W on Ga's site with added H near the interface of amorphous SiO2 on β-Ga2O3(-201), interface 1, 2.6 Å deep in β-Ga2O3 by r²SCAN (remark: one site in one model; includes a wider rearrangement of the stack; its depth differs with its charge; not checked against measurements) -> binding energy (positive if bound) relative to interstitial H 5.2 Å into the β-Ga2O3 (Fermi level at the CBM of β-Ga2O3) 0.69 eV